crystal & symmetry & system & theory & remark & result \\
\hline
180° domain wall on (110) in ferroelectric orthorhombic Pca2_1 Hf₀.₅Zr₀.₅O₂ with Al substituted for Hf at the wall & - & with the tetragonal pattern reversed and the polar layers in register, cations ordered in planes that alternate along c, charge -1, defect at (0.5, 0.5, 0) of the non-polar parent's cell, one defect per 74 Å² of wall, wall moving with oxygen crossing the cation plane & PBEsol on r2SCAN+rVV10 geometries & not checked against measurements; depends on the cell's width & pristine-wall migration barrier for the same area of wall 0.256 eV \\
wurtzite BeO & P63mc & Li on Be's site, charge -1, no free-carrier scattering, 1e20 defects/cm³ & HSE06 (partly with r2SCAN force constants) + T-matrix and Boltzmann transport & the same calculation in r2SCAN missed its lab check on dopants that give free carriers; the defect's scattering is probably a little low & κ_lat perpendicular to c at 300 K 248 W/m·K; lattice thermal conductivity along the c axis at 300 K 253 W/m·K \\
gas-phase DEA pathway from GaF₂(OH) to the fragment anion OH⁻ and its neutral counterpart GaF₂ & - & - & ωB97M-V//ωB97X-D3(BJ) & not checked against measurements & thermochemical onset at 0 K 2.47 eV \\
4H-SiC(0001), with one H on each top Si atom, after adsorbing 2.0 HF per nm² & - & in-plane supercell area: 0.98 nm2 & r2SCAN+rVV10 & a rebuilt layer, which a real surface needn't reach; from a provisional projection; on the hexagonally stacked one of this polytype's two terraces & baseline mean ICOHP per surviving Si–C back bond, prior to modification, surface Si that goes on to bond 1 added F -7.02 eV; average Si-C back-bond ICOHP after surface modification (unbroken bonds, surface Si with 1 added F) -7.53 eV \\
cubic copper (Cu) & Fm3̄m & suspended (100)-oriented film, 0.72 nm in thickness,, thickness 4 ML, temperature 300 K, current direction [001] & r2SCAN meta-GGA & not checked against measurements & ballistic electrical conductance per unit width with a rigid -0.2 eV shift of the Fermi level 9.40 G₀/nm; ballistic electrical conductance per unit width with a rigid -0.1 eV shift of the Fermi level 9.75 G₀/nm; ballistic electrical conductance per unit width with a rigid +0.1 eV shift of the Fermi level 10.7 G₀/nm; ballistic electrical conductance per unit width with a rigid +0.2 eV shift of the Fermi level 11.1 G₀/nm \\
ZrO₂:Ba (Pca2₁, 3.12% cation-site substitution, 1.56% of O sites vacant for charge balance) & - & biaxially strained (0%) (111) film, one Zr₃₁BaO₆₃ special quasi-random supercell, monodomain state, direction 1 the long axis and direction 3 the polar axis, with P measured from fluorite & r2SCAN+rVV10 & not checked against measurements & piezoelectric modulus e33 -1.65 C/m2; piezoelectric modulus e31 -1.63 C/m2; piezoelectric modulus e32 -2.06 C/m2; piezoelectric modulus e15 -0.26 C/m2; piezoelectric modulus e24 0.64 C/m2 \\
clean TiN(100) surface & - & etch step CCl4(g) → CCl3 (on 2 Ti) + Cl (on 1 Ti), where the CCl3 is held only through its Cl, with no bond from its C to the surface (CCl4 breaking its C-Cl bond), in-plane supercell area: 1.16 nm2 & r2SCAN+rVV10 & a far lower form of the product probably exists & difference in zero-point vibrational energy between the product and the separated reactants -0.04 eV \\
a 6-atom Rh cluster on bare wurtzite ZnO(10-10) & - & - & r2SCAN+rVV10 & this method missed its lab check; reactions weren't searched for, so a lower one may exist & energy of the surface-bond-breaking configuration relative to the lowest-energy intact configuration -0.28 eV \\
amorphous LaAlO3 & - & reaction La-O + NH3 → La-NH2 + H-O of one molecule with one La-O bond, at one 2.59 Å bond picked as typical, with the attacked La bonded to 7 O, and the leaving O to 1 Al and 3 La at angles of 92°, 99° and 102° to the bond & r2SCAN+rVV10 & not checked against measurements; a learned potential made the glass; other bonds change too; the search is unsure in glasses with a metal & energy of the pre-reaction complex relative to the gas-phase molecule and the bare glass 0.23 eV \\
surface reaction *HF → *F + *H on the Ru(0001) surface already carrying 9.8 fluorine atoms per nm² & - & periodic surface cell of 1.02 square nanometres & r2SCAN+rVV10//rev-vdW-DF2 & the same calculation in rev-vdW-DF2 missed its lab check on clean surfaces' barriers; an adsorbed state may be short-lived; the barrier may be too high, as the path starts above the reactants' lowest state; the layer rearranges into a higher form than its reference, and a lower one may exist & Ea from the adsorbed reactant 1.74 eV \\
a-Al₂O₃ (7.2 OH/nm²) & - & reaction Ru(tmm)(CO)3 → Ru(tmm)(CO)2* + CO (Ru(tmm)(CO)3 = tricarbonyl(trimethylenemethane)ruthenium) at a full inhibitor layer of (dimethylamino)trimethylsilane (bound by SiMe3(NMe2) + H* → SiC3H9* + C2H7N; 2.7 per nm²), 1.11 nm² periodic slab model & r2SCAN+rVV10 & not checked against measurements; a higher saddle may lie on the way; from a constrained structure, not a true saddle; one patch of a glass that a learned potential made; the slab has a lower form & apparent activation energy relative to the separated reactants 2.58 eV; activation barrier from the adsorbed state 3.24 eV; TS energy on the inhibited surface relative to that on the uninhibited surface, each at its best site 1.79 eV \\
interstitial H near the interface of Al2O3 on 4H-SiC(0001) & - & 5.2 Å into the 4H-SiC from interface 1, the Si face, (0001), of 4H-SiC against Al2O3, bonded to 1 C + 1 Si at charge +1, bonded to 4 Si at charge -1 & TASK & one site in one model; a metastable level in HSE06; the same calculation in HSE06 missed its lab check & ε(+1/0) − E_VBM, 4H-SiC 2.20 eV; ε(0/-1) − E_VBM, 4H-SiC 0.70 eV \\
amorphous In-Ga-Zn-O (In:Ga:Zn = 1:2:1) & - & Ga atom (neighbours O at 1.82, 1.83 and 1.87 Å; nearest metal Ga at 2.95 Å; 1.88 Å from the defect) at an O vacancy (charge +1; the missing O was bonded to 3 Ga; nearest metals Ga at 1.7 Å, Ga at 1.9 Å, Ga at 2.6 Å, Ga at 3.4 Å and Zn at 3.4 Å) & r2SCAN meta-GGA & not checked against measurements; a learned potential made the glass; this method's Ga and In couplings were 30 to 70% too small in two measured radicals; the isotropic part lacks core polarization; this form is never the stable one in HSE06 & A_iso(⁶⁹Ga) 986 MHz; ⁶⁹Ga hyperfine tensor principal component with the smallest absolute value 934 MHz; intermediate-magnitude principal value of the ⁶⁹Ga hyperfine tensor 936 MHz; gallium-69 principal hyperfine parameter A of largest magnitude 1089 MHz \\
H_i in amorphous InGaZnO₄ with a low mass density of 5.53 g/cm³ & - & - & HSE06 hybrid DFT & a learned potential made the glass; not checked against measurements; the RPA puts such levels lower in energy & standard deviation σ of the site-resolved (+1/-1) charge-state transition levels (hydride centers only at charge -1) 0.18 eV \\
diamond (carbon) & - & O on a lattice site next to the vacancy, charge -1, spin 3/2, about Cs symmetry, nucleus: C with 4 C at 1.53 to 1.55 Å, 2.34 Å from the atom with the most spin, mean of 2 alike & DD-PBE0 on HSE06 geometries & the ground state is unsure & isotropic ¹³C hyperfine coupling constant 13.8 MHz; axial component b of the carbon-13 hyperfine tensor (A∥ = a + 2b) 1.42 MHz; N↑ − N↓ in the atom's Voronoi cell 0.036 electrons \\
Pb adatom on suspended graphene containing a divacancy (DV) & - & adsorbed state, relaxed & r2SCAN+rVV10 & this method missed its lab check & distance from the sheet's mid-plane 2.10 Å \\
surface reaction H₂(ad) → 2 H(ad) on Mo(110) with coadsorbed (CH₃)₃CN (2.9 nm⁻²) & - & periodic surface cell of 1.75 square nanometres & r2SCAN+rVV10//rev-vdW-DF2 & the same calculation in rev-vdW-DF2 missed its lab check on clean surfaces' barriers & reverse barrier height, Eb,rev, from products at infinite separation on the surface 1.34 eV; transition-state energy relative to the gas-phase reactant -0.42 eV \\
bare (010) surface of NiSi (space group Pnma, b < a and b < c) & - & surface Ni atom (bonded to 4 Si; level with the surface's top heavy atom; one of 4 alike) & RPBE ΔSCF on r2SCAN+rVV10 geometries & its lab check passed, but had no case like this; the thin slab distorts; the surface is metastable, as it has a lower form; its calibration, in a metal, may not carry over & Ni 2p3/2 core-electron binding energy (CEBE) from EF on a scale anchored to one measured line 852.87 eV \\
orthorhombic (Pca2_1) ZrO₂(001) ferroelectric capacitor with Al(111) electrodes at zero bias & - & 8 cation layers thick, fcc Al strained to match the film, abrupt interfaces, single domain, polarization referenced to cubic fluorite & PBEsol with a finer k-mesh on r2SCAN+rVV10 geometries & the same calculation in r2SCAN+rVV10 missed its lab check; the electrode is strained by up to 6.5%; includes any change in the interface's bonding & switching-induced shift of the electron injection barrier (P away from minus toward the electrode) -0.06 eV \\
gas-phase dissociative ionization e⁻ + THF → C4H7O⁺ (SMILES [CH]1CCCO1) + H + 2 e⁻ & - & parent molecule: tetrahydrofuran & CCSD(T)//ωB97X-D3(BJ) & - & thermochemical onset at 0 K 10.14 eV \\
transition state in the aqueous cleavage of the Si-Si bond of SiH3-SiH3 (a cluster model of silicon) by H3PO4 & - & 3 further explicit waters, etchant at 1 mol/L, direct path with no adduct; at this point: Si-O forms, Si-Si breaks and 2 H transfers & ωB97M-V/SMD//B3LYP-D4 & - & Wiberg bond index (WBI) for the Si-Si bond to the departing group 0.24; IAO charge on the central Si atom 0.89 e; leaving-silicon IAO charge -0.14 e; Wiberg bond order of the Si–O bond being formed 0.57 \\
a-In-Zn-O (cation ratio In:Zn = 1:3) & - & O atom (neighbours Zn at 1.90 Å (which has 3 O), Zn at 1.96 Å (4 O), Zn at 1.97 Å (4 O), Zn at 2.19 Å (5 O); 3.84 Å from the defect) at an O vacancy holding one H (charge 0; as H on metal; the missing O was bonded to 2 In and 2 Zn; nearest metals Zn at 2.0 Å, In at 2.1 Å, In at 2.4 Å, Zn at 3.0 Å and Zn at 3.1 Å) & HSE06 on r2SCAN geometries & a learned potential made the glass; this form is never the stable one in HSE06 & s-orbital spin population in the atom's PAW sphere 0.004 electrons; spin-up minus spin-down p occupancy of the atom's PAW sphere 0.057 electrons \\
tetragonal dititanium nitride (Ti₂N) & P4₂/mnm & C diffusing interstitially, at rest C takes a site of N and pushes that atom out, at the highest saddle for diffusion in three dimensions, C next to 3 Ti, host N displaced off the lattice sites & r2SCAN meta-GGA & - & ħω of C (softer of two modes perpendicular to the path, fixed host) 78 meV; ħω of C (stiffer of two modes perpendicular to the path, fixed host) 84 meV \\
gallium arsenide (GaAs) & - & substitutional Cr impurity at the Ga site, charge state -1, 4 unpaired electrons & r2SCAN meta-GGA & rough, as its electronic state depends on the k-points & Cr off-site displacement Δr 0.05 Å \\
excess Na atom in non-crystalline Ti₄₂Si₈N₅₀ & - & largest-void insertion with ionic relaxation, mean of the per-site values & RPBE on r2SCAN geometries & the same calculation in r2SCAN missed its lab check; a learned potential made the glass; other atoms move most in some hops; single hops understate the barrier to diffusion & smallest single-jump activation barrier 1.63 eV; saddle-point energy of the lowest-barrier hop relative to bulk Na 1.64 eV \\
gas-phase dissociative ionization e⁻ + Htfac → CH3C(O)CHCCF3 + OH⁺ + 2 e⁻ & - & parent molecule: trifluoroacetylacetone (enol) & B2GP-PLYP-D3(BJ)//ωB97X-D3(BJ) & this method's mean absolute error is over its lab check's limit & thermochemical onset at 0 K 18.07 eV \\
h-boron nitride & P6₃/mmc & substitutional Ir impurity at the B site & r2SCAN+rVV10 with HSE06 band edges & spin-orbit coupling matters here, and is left out; a lower state may be missing; less sure for a partly filled d or f shell; the host's gap may be too narrow & (-2/-1) level relative to the valence band maximum 4.49 eV; (-2/-1) level's depth below the conduction band minimum 1.02 eV \\
amorphous In-Ga-Zn-O (In:Ga:Zn = 2:1:1) & - & In atom (bonded to 6 O at 2.10 to 2.55 Å), defect-free, melt-quenched sample 5 & HSE06 on r2SCAN geometries & such values missed their lab check, which had only other elements; a learned potential made the glass & ¹¹⁵In nuclear quadrupole coupling constant (C_Q) -105 MHz \\
gas-phase reaction TaBr5 → TaBr4 + Br & - & - & ωB97M(2)//PBE0-D3(BJ) & - & BDE at 298 K 275.5 kJ/mol \\
the aqueous oxidation of the Ge-Si bond of Ge(OSiH3)3-SiH3 (a cluster model of SiGe under its native oxide) by H2O2 & - & 3 further explicit waters, etchant at 1 mol/L, multistep oxidation & ωB97M-V/SMD//B3LYP-D4 & this method missed its lab check; in ωB97M-V/SMD it lies below a neighboring minimum, so is no barrier from that side & ΔG_TS1 referenced to the separate reactants (Si–O bond making and H transfer, T = 25 °C) 64.5 kJ/mol \\
rhombohedral Y₂Rh₃Ge & R3̄m & no grain boundaries, completely diffuse surface scattering, orientation average & r2SCAN + a Boltzmann size-effect model & not checked against measurements; its bulk resistivity comes from a calculation that missed its lab check & electrical resistivity at T = 295 K for a square cross-section interconnect line with 5 nm width 66.3 micro-ohm cm; electrical resistivity at T = 295 K for a square cross-section interconnect line with 10 nm width 48.6 micro-ohm cm; electrical resistivity at T = 295 K for a square cross-section interconnect line with 20 nm width 39.9 micro-ohm cm; electrical resistivity at T = 295 K for a square cross-section interconnect line with 50 nm width 34.9 micro-ohm cm \\
sinoite (disilicon dinitride oxide) & - & substitutional Zn impurity at the Si site, μ_tot(q = 0) = 2 μB, μ_tot(q = -1) = 1 μB, q = -1 in a metastable atomic configuration & HISS & this method missed its lab check & (-1/0) level relative to the valence band maximum 1.75 eV; (-1/0) level's depth below the conduction band minimum 5.68 eV \\